Computed values

WC predicts that Cu<sub>Au</sub> (next to 9 Au and 3 Sn) in zeta′-Au<sub>5</sub>Sn (20% Cu substitution) has an electronic density of states near the Fermi level (within about 0.4 eV) of 0.273 states/eV per atom. PBE+D3(BJ) gives wurtzite BP (remark: doubtful: it includes the strain energy of another functional's geometry) an enthalpy of formation of -0.5 eV per atom. Experimentally, BP (cubic, F-43m) has a formation enthalpy of -115.5 kJ/mol (298 K). PBEsol gives the (010) CuIn<sub>2</sub> surface [C2/m] (8.6 Å thick layer) a mean distance to the closest neighbouring atom of 2.601 Å, a slab thickness between the outermost nuclei of 6.765 Å and a closest atom–atom distance of 2.527 Å. r2SCAN+D3(BJ) predicts that WSSe [P3m1] (remark: doubtful) has a m<sub>e</sub>* of 0.68 m₀. PBE gives the (100) surface of GaAl2 [C2/m] (21.1 Å film) (remark: doubtful) an electronic density of states near the Fermi level (within about 0.2 eV) of 0.382 states/eV per atom. PBE gives Fe<sub>4</sub>Ni<sub>3</sub>PdB<sub>8</sub> [Cm] an enthalpy of formation of -0.3 eV per atom. PBEsol predicts that C substituting for N (site 1 of 6) in Ga2AlN3 [P3m1] (16.7% C) (remark: doubtful) has a cell spin magnetic moment of 0.210 Bohr magnetons and a highest spin magnetic moment among all atomic sites of 0.094 Bohr magnetons. PBE predicts that the (11-20) surface of AuYS2 [P3m1] (11.0 Å film) has a slab thickness between the outermost nuclei of 9.420 Å. PBE predicts that CsCrAsPTe<sub>7</sub> [P1] has a V/N of 41 Å³ per atom. PBE predicts that Al<sub>Zn</sub> (site 1 of 6) in Zn<sub>2</sub>SSe [P3m1] (16.7% Al substitution) has a calculated maximum gap around the Fermi energy of 1.040 eV and a calculated energy gap between occupied and unoccupied states of 0.000 eV. PBE gives the (100) MnGaGe surface [P4/nmm] (9.9 Å thick layer) (remark: doubtful) a spin polarization ratio near the Fermi energy of -16.54 %. PBE gives Ta<sub>Nb</sub> (site 3 of 5) in Nb<sub>5</sub>C<sub>2</sub>N<sub>3</sub> [Cm] (1 out of 15) a substitution energy of -0.1 eV. AM05 gives Cu<sub>2</sub>NI [I-4m2] a calculated E<sub>g</sub> of 0.0 eV. r2SCAN+rVV10 predicts that neutral V<sub>Sn</sub> in Na<sub>2</sub>CoSnO<sub>4</sub> [C2/m] (32-atom simulation cell) has a cell spin magnetic moment of 16 Bohr magnetons and a highest spin magnetic moment among all atomic sites of 2.826 Bohr magnetons. PBEsol predicts that a neutral Ge interstitial in Ge3SiO8 [C2] (24-atom cell, from the pure elements) (remark: doubtful: it includes the strain energy of another functional's geometry) has a defect formation energy of 1.7 eV. PBEsol predicts that the (100) surface of YCuAsP [P4/nmm] (3.8 Å film) has a surface energy per unit area of 1.3 J m-2. PBE gives Cl<sub>O</sub> in MgZnO<sub>2</sub> [R-3m] (1 out of 14) (remark: doubtful: it includes the strain energy of another functional's geometry) a substitution energy of 4.7 eV. PBEsol predicts that W<sub>2</sub>NiCuAl<sub>4</sub> [P4/mmm] has a cell parameter a of 3.804 Å and a c lattice constant of 7.675 Å. SevenNet-0 (machine-learned potential) gives LaBiScAlO6 [I-4] a frequency of the highest optical mode at Γ in the computed cell of 707.1 cm-1. PBEsol predicts that Ta<sub>3</sub>In<sub>5</sub> [Im-3m] has a V/N of 20 Å³ per atom. LDA gives Mg<sub>3</sub>Zn<sub>4</sub>CdS<sub>8</sub> [Pm] a harmonic average of the effective mass of holes over crystal directions of 0.543 m₀ and an enthalpy of mixing ΔH<sub>mix</sub> from the Pm end members Mg<sub>3</sub>Zn<sub>5</sub>S<sub>8</sub> and Mg<sub>3</sub>Cd<sub>5</sub>S<sub>8</sub> of 5.024 meV/atom. PBE predicts that the (11-20) Al<sub>5</sub>PAs<sub>4</sub> surface [R3m] (8.0 Å thick layer) has an EA of 4.2 eV. PBE predicts that Ga<sub>Sn</sub> in Sr<sub>2</sub>HfSnO<sub>6</sub> [I4/m] (1 out of 4) (remark: doubtful: the moment doesn't fit the electron count, so bands are partly filled on this k-mesh) has a cell spin magnetic moment of 0.539 Bohr magnetons and a highest spin magnetic moment among all atomic sites of 0.047 Bohr magnetons. PBE+D3 predicts that the (010) In<sub>3</sub>Al<sub>2</sub>GaN<sub>6</sub> surface [Cm] (14.9 Å thick layer) has an EA of 4.3 eV.